DFT results

| compound | system | functional | remark | Ru 3d5/2 core-level shift with respect to the substrate line [eV] |
|---|---|---|---|---|
| clean (110) surface of RuAl | surface Ru atom (bonded to 6 Al and 4 Ru, and to C of the adsorbate; 0.1 Å above the adsorbate-free surface's top heavy atom; one of 2 alike) beside intact adsorbed RuCp2, coverage = 1.00/nm2 | PBEsol ΔSCF on r2SCAN+rVV10 geometries | its lab check passed, but had no case like this; at best metastable, as a reacted form is lower | 0.00 |